Computed values

(001) monoclinic YGaO3 surface [C2/m], 18.1 Å film
functional: DFT (PBEsol)
ionization energy: 6.69 eV

monoclinic SnHgSe2 [Cm], isolated sheet, 3 layers
functional: PBE+D3(BJ)
ionization energy: 5.41 eV

MgTiO3, (0001)-oriented film, about 9 Å thick, with Ge for the outermost Mg
functional: DFT (PBEsol)
ionization energy: 6.17 eV

monoclinic ordered W0.5Mo0.5O3 [Pm], isolated sheet, 1 layer
functional: HSE06@PBE
remark: doubtful
ionization energy: 9.26 eV

As2Se3 [R-3m], sheet, 3 layers
functional: r2SCAN+rVV10
ionization energy: 5.19 eV

α-HGaO2 [Pnma], (010) surface, 4.5 Å film
functional: DFT (PBE)
ionization energy: 8.43 eV

trigonal MoSSe [P-3m1], isolated sheet, 2 layers
functional: HSE06@PBE
ionization energy: 4.68 eV

(001) monoclinic ordered Si0.5Ge0.5 surface [C2/m], 10.2 Å film, hydrogen-capped
functional: DFT (PBE)
ionization energy: 4.81 eV

(11-20) rhombohedral ordered Cs0.5Rb0.5F surface [R-3m], 8.4 Å film
functional: DFT (PBE)
ionization energy: 5.19 eV

(11-20) trigonal ordered PbS0.5Se0.5 surface [P3m1], 10.1 Å film
functional: DFT (PBE)
ionization energy: 4.49 eV

In2GaSbAs2 [P3m1], (11-20) surface, 6.6 Å film
functional: HSE06 hybrid DFT
ionization energy: 5.21 eV

(0001) alpha-Ga2O3 surface [R-3c], 9.0 Å film
functional: DFT (PBEsol)
ionization energy: 6.94 eV

(11-20) trigonal YCuTe2 surface [P3m1], 8.6 Å film
functional: DFT (PBEsol)
ionization energy: 4.69 eV

β-Ge3N4 [P63/m], (0001) surface, 7.8 Å film
functional: HSE06@PBE
ionization energy: 6.79 eV

K3P [P63/mmc], (0001) surface, 20.3 Å film
functional: DFT (PBEsol)
ionization energy: 2.11 eV

Sn2ScBiSb2Te8, isolated sheet
functional: DFT (PBEsol)
remark: doubtful
ionization energy: 5.21 eV

(11-20) rhombohedral ScAlO3 surface [R3c], 7.6 Å film
functional: DFT (PBEsol)
ionization energy: 6.60 eV

orthorhombic ordered WS0.5Se1.5 [Pmn2_1], isolated sheet, 2 layers
functional: HSE06@PBE
remark: doubtful
ionization energy: 5.49 eV

rhombohedral SnSb2Te4 [R-3m], isolated sheet, 1 layer
functional: r2SCAN+rVV10
ionization energy: 4.97 eV

Ge2Si3 [C2/m], (110) surface, 7.7 Å film, hydrogen-capped
functional: HSE06 hybrid DFT
ionization energy: 5.28 eV

ZrPtSe4, isolated sheet
functional: DFT (PBE)
ionization energy: 4.97 eV

CdSnO3, (0001)-oriented film, about 15 Å thick (on the ordered crystal's own axes), with Mg for the outermost Cd
functional: PBE+D3
ionization energy: 6.05 eV

(010) orthorhombic HfSiO4 surface [Cmmm], 9.8 Å film
functional: DFT-LDA
ionization energy: 7.09 eV

(11-20) trigonal GaAl2As3 surface [P3m1], 4.0 Å film
functional: HSE06@PBE
ionization energy: 5.89 eV

GaSe, isolated sheet
functional: BLYP
ionization energy: 5.44 eV

Li2ClF [P4/mmm], (110) surface, 21.2 Å film
functional: DFT-LDA
ionization energy: 7.59 eV

tetragonal LiCuBr2 [P-4m2], isolated sheet, 1 layer
functional: PBE+D3(BJ)+SOC
ionization energy: 5.44 eV

GaAlN2 [Pmc21], (010) surface, 5.4 Å film
functional: DFT (PBE)
ionization energy: 5.77 eV

(11-20) trigonal LiCuClBr surface [P3m1], 7.8 Å film
functional: r2SCAN meta-GGA
ionization energy: 5.40 eV

(110) orthorhombic ordered Ge0.25Si0.75 surface [Cmcm], 19.0 Å film, hydrogen-capped
functional: DFT (PBEsol)
ionization energy: 4.57 eV

AlAs, (110) film, about 14 Å thick, with N for the outermost As
functional: revTPSS
ionization energy: 4.65 eV

(0001) rhombohedral Y2O3 surface [R-3c], 12.7 Å film
functional: DFT-LDA
ionization energy: 3.79 eV